DFT results

[GGA-PBE] zeta-niobia, neutral Nb vacancy defect (Vac_Nb), supercell size: 28 atoms: mean outward shift of the defect site's first shell of neighbours = 0.148 Å, largest shift of a host atom = 0.515 Å